{"compound": "tetragonal SrTiO3", "system": "Mn_Ti center, charge -1, spin 2, about C1 symmetry, nucleus: Ti with 6 O at 1.80 to 2.05 Å, 3.89 Å from the atom with the most spin", "method": "HSE06", "remark": "not checked against measurements; some of the distortion may be the host's own", "⁴⁷Ti quadrupolar coupling constant [MHz]": -21.2, "EFG asymmetry parameter η": 0.09}
{"compound": "rutile TiO2", "space_group": "P4_2/mnm, no. 136", "system": "Mo_Ti center, charge -1, spin 3/2, about D2h symmetry, nucleus: Ti with 6 O at 1.92 to 2.00 Å, 3.56 Å from the atom with the most spin, mean of 4 alike", "method": "DD-PBE0 on HSE06 geometries", "remark": "not checked against measurements", "⁴⁷Ti quadrupolar coupling constant [MHz]": -11.2}
{"compound": "ordered Hf0.5Zr0.5O2", "space_group": "Pc, no. 7", "system": "Mg_Hf-Ti_Hf, polar orthorhombic phase, Hf and Zr in alternate (001) planes, charge -1, spin 1/2, about C1 symmetry, nucleus: Ti with 7 O at 1.78 to 2.57 Å, part of the defect, 3.8 Å from the atom with the most spin", "method": "r2SCAN on HSE06 geometries", "remark": "not checked against measurements; this charge is never the stable one", "⁴⁷Ti quadrupolar coupling constant [MHz]": -30.9}
{"compound": "wurtzite AlN", "system": "Ti_Al-H_i, charge -1, spin 1/2, about Cs symmetry, nucleus: Ti with 1 H at 1.73 Å and 4 N at 1.99 to 2.13 Å, part of the defect and with the most spin", "method": "r2SCAN on HSE06 geometries", "remark": "not checked against measurements", "⁴⁷Ti quadrupolar coupling constant [MHz]": -55.8}
{"compound": "beta-Ga2O3", "system": "Be_Ga-Ti_Ga, charge +1, spin 1/2, on the Ga site with 4 O at a mean 1.84 Å and the Ga site with 6 O at a mean 2.00 Å, about Cs symmetry, nucleus: Ti with 6 O at 1.87 to 2.10 Å, part of the defect, 3.51 Å from the atom with the most spin", "method": "PBEsol on HSE06 geometries", "remark": "not checked against measurements", "⁴⁷Ti quadrupolar coupling constant [MHz]": 20.6}